Simulation summary

ordered Mg0.5Zn1.5Y in P-3m1, La_Y center (site 3 of 3), 1 of 12 replaced by DFT-LDA => D(E) averaged from about 0.4 eV below to about 0.4 eV above E_F 0.534 states/eV per atom